Simulation summary

formula & symmetry & case & method & remark & formation energy at the VBM for charge state +1 [eV] & formation energy at the VBM for charge state 0 [eV] & formation energy at the VBM for charge state -1 [eV] & energy of defect formation with the Fermi level at the gap centre [eV] \\
\hline
ordered Ga$_{0.875}$Al$_{0.125}$As & F-43m & Ba$_\text{Ga}$ defect, ordered-alloy host, defect on the 24g Wyckoff position with 4 As neighbours (mean distance 2.46 Å), growth extreme that favours the defect, μ_Ba − μ_Ba(elemental) = -2.64 eV, μ_Ga − μ_Ga(elemental) = -0.75 eV & r²SCAN with HSE06 band edges & not converged with the cell's size; not checked against measurements & 2.91 & 3.37 & 4.11 & 3.36 \\